Calculated properties

BaAg2Te2 (space group P-3m1, no. 164) by r²SCAN+rVV10 → maximum eigenvalue of the hole effective-mass tensor 0.79 mₑ, separation ΔE between the top valence band and the next lower band at the hole band edge 0.00 eV, minimum energy separation to the next conduction band for states near the CBM 0.29 eV, closest approach in energy of the top valence band to the next lower band around the VBM 0.00 eV, splitting between the spin-up and spin-down conduction band minima 0.00 eV, absolute VBM offset between spin channels 0.00 eV
HfSnS3 (space group Cmc21) by r²SCAN+rVV10 → maximum eigenvalue of the hole effective-mass tensor 0.93 mₑ, separation ΔE between the top valence band and the next lower band at the hole band edge 0.59 eV, minimum energy separation to the next conduction band for states near the CBM 0.00 eV, closest approach in energy of the top valence band to the next lower band around the VBM 0.09 eV, splitting between the spin-up and spin-down conduction band minima 0.00 eV, absolute VBM offset between spin channels 0.00 eV
rhombohedral chromium sesquisulfide by r²SCAN+rVV10 → maximum eigenvalue of the hole effective-mass tensor 1.10 mₑ, separation ΔE between the top valence band and the next lower band at the hole band edge 0.09 eV, minimum energy separation to the next conduction band for states near the CBM 0.00 eV, closest approach in energy of the top valence band to the next lower band around the VBM 0.03 eV